Calculated properties

With r²SCAN, we obtain for tetragonal Ru4Al3Si (P4/mmm) a 4d-projected electron count per Ru site in the occupied bands of 7.6, a centroid of the occupied Ru 4d PDOS (E_F = 0) of -2.34 eV, a 3p-projected electron count per Al site in the occupied bands of 2.0, a centroid of the occupied Al 3p PDOS (E_F = 0) of -3.83 eV, a 3p-projected electron count per Si site in the occupied bands of 2.5 and a centroid of the occupied Si 3p PDOS (E_F = 0) of -4.69 eV.